Calculated properties

Crystal	Symmetry	System	Method	Remark	Result	experiment
AgInF4	P2_1/c	-	r²SCAN	-	electronic permittivity 2.63; ionic permittivity 10.2; refractive index 1.62; birefringence 0.035; reflectance below the gap 0.056; electronic polarisability 7.39 Å³ per formula unit	-
MgIn2SnO6	R3	n-type conduction	HSE06+SOC	-	Seebeck coefficient at 900 K (doping 1e+18 per cm³) -463 μV/K; Seebeck coefficient at 900 K (doping 1e+19 per cm³) -269 μV/K; Seebeck coefficient at 900 K (doping 1e+20 per cm³) -104 μV/K	-
Mo5B2P	I4/mcm	-	r²SCAN	-	plasma energy (a) 5.0 eV; plasma energy (c) 5.1 eV	-
alpha-MgH2	P4_2/mnm	-	r²SCAN	-	highest polar longitudinal frequency 1427 cm-1	-
Sr2Zn2O2TeS	P3m1	n-type conduction	HSE06+SOC	-	highest power factor over relaxation time (300 K) 2.6 ×10¹⁰ W/(m K² s); highest power factor over relaxation time (600 K) 7.4 ×10¹⁰ W/(m K² s); highest power factor over relaxation time (900 K) 12 ×10¹⁰ W/(m K² s)	-
Li2PtH6	Fm-3m	-	r²SCAN	-	nearest neighbours (Pt–H) 1.63 Å; nearest neighbours (Li–H) 2.37 Å	-
CuMgRhF6	P4_2nm	at a temperature of 300 K	r²SCAN	-	frequency below which heat is carried (50%) 56 cm-1; frequency below which heat is carried (90%) 131 cm-1	-
PdAuF5	P-1	at a temperature of 300 K	r²SCAN	-	median speed (heat carriers along the best direction) 1.8 km/s; median lifetime (heat carriers along the best direction) 4.7 ps	-
P-Cu2WS4	-	n-type conduction	HSE06+SOC	-	Seebeck coefficient at 300 K (doping 1e+18 per cm³) -570 μV/K; Seebeck coefficient at 300 K (doping 1e+19 per cm³) -372 μV/K; Seebeck coefficient at 300 K (doping 1e+20 per cm³) -183 μV/K; Seebeck coefficient at 300 K (doping 1e+21 per cm³) -59 μV/K	-
MgScInS4	Imma	-	r²SCAN	-	strongest infrared line 289 cm-1; strongest infrared line's intensity 796 km/mol; total infrared intensity 4125 km/mol; highest polar longitudinal frequency 404 cm-1	-
Na3B3O4(OH)4	Cc	-	r²SCAN	-	largest longitudinal e 0.59 C/m²; largest longitudinal d 12.3 pC/N; largest shear d 19.1 pC/N; size of hydrostatic d 9.4 pC/N; largest longitudinal g 176 mV m/N; largest thickness coupling k2 5.0 %	-
famatinite Cu3SbS4	-	-	HSE06+SOC	-	undoped Seebeck coefficient with scattering by density of states (300 K) -649 μV/K; undoped Seebeck coefficient with scattering by density of states (600 K) -301 μV/K; undoped Seebeck coefficient with scattering by density of states (900 K) -181 μV/K	-
ullmannite-type IrSbSe	P2_13	-	r²SCAN	-	isochoric specific heat at 298 K 0.179 J/(g K)	-
GaAsSeS3	P1	at a temperature of 300 K	r2SCAN+rVV10	-	median free path (heat carriers) 36 nm; median speed (heat carriers) 2.1 km/s; median lifetime (heat carriers) 16 ps	-
inverse spinel CoGa2O4	Imma	-	r2SCAN+U and PBEsol+U	-	static dielectric constant 11.1	CoGa2O4 (spinel, Fd-3m): static permittivity = 9.2 (single crystal, 0.2-9.2 GHz)
HgCd2Te3	Cmc2_1	holes in the valence band	r2SCAN+SOC	The undoped crystal's own electrons and holes change the coefficient by 10 μV/K or more up to 10¹⁸ per cm³ at 600 K and up to 10¹⁹ at 900 K, and the second set's often at heavier doping and lower temperature too. Those values, of which some even have their sign reversed, hang on the gap, and on giving electrons and holes the same relaxation time. r2SCAN usually makes a gap too narrow. HSE06 gives these bands a gap of 0.76 eV	Seebeck coefficient at 300 K (doping 1e+18 per cm³) 428 μV/K; Seebeck coefficient at 300 K (doping 1e+19 per cm³) 248 μV/K; Seebeck coefficient at 300 K (doping 1e+20 per cm³) 108 μV/K; Seebeck coefficient at 300 K (doping 1e+21 per cm³) 28 μV/K	-
Y5GaSe4	I4/m	-	r²SCAN	-	superconducting temperature at other mu star (0.10) 0.00 K; superconducting temperature at other mu star (0.16) 0.00 K	-
CoGaTeO6	P4_2nm	-	r2SCAN+U	signs depend on the cell's orientation	piezoelectric strain coefficient (d15) -1.2 pC/N; piezoelectric strain coefficient (d31) -0.3 pC/N; piezoelectric strain coefficient (d33) 0.4 pC/N	-
RbGdTe4	P4/nbm	at a temperature of 300 K	r2SCAN+rVV10	-	frequency below which heat is carried (50%) 35 cm-1; frequency below which heat is carried (90%) 76 cm-1	-
CsLuS2	P63/mmc	at 600 K	r2SCAN+rVV10	-	cubic forces at classical thermal displacements percent of harmonic 26; four phonon percent of heat carrying phonons scattering 17; tunnelling percent of conductivity 5	-
BiIn2Te4	P4/nnc	-	r2SCAN+rVV10	-	vibrational free energy (50 K) 16 meV/atom; vibrational free energy (100 K) 7 meV/atom; vibrational free energy (200 K) -26 meV/atom; vibrational free energy (298 K) -70 meV/atom; vibrational free energy (600 K) -251 meV/atom; vibrational free energy (1000 K) -550 meV/atom	-
CaB2C6	Fmm2	-	r²SCAN	-	largest Pockels coefficient 13.9 pm/V; largest n3r 661 pm/V; largest n3r over the permittivity along the field 41.1 pm/V	-
LuBiO4	C2/c	at a temperature of 300 K	r²SCAN	-	lattice thermal conductivity 3.8 W/(m K); isotopically pure lattice thermal conductivity 3.8 W/(m K); lattice thermal conductivity in 100 nm grains 2.9 W/(m K); lattice thermal diffusivity 1.5 mm²/s; isochoric heat capacity 2.60 MJ/(m³ K); heat capacity weighted anharmonic linewidth percent of frequency 3.0	-
ScInTe3	Cmc21	-	r2SCAN+rVV10 and r2SCAN	signs depend on the cell's orientation	piezoelectric stress coefficient (e15) 0.13 C/m²; piezoelectric stress coefficient (e24) 0.04 C/m²; piezoelectric stress coefficient (e31) 0.31 C/m²; piezoelectric stress coefficient (e32) 0.06 C/m²; piezoelectric stress coefficient (e33) 0.19 C/m²	-